Computed values

| Crystal | Symmetry | Functional | Remark | Frequency of the lowest Γ-point optical mode (negative values denote imaginary frequencies) [1/cm] |
|---|---|---|---|---|
| ScYAsSb | R3m, #160 | PBEsol | - | 133.9 |
| Sc2ZrCo3 | P4/mmm, #123 | LDA | doubtful | 90.06 |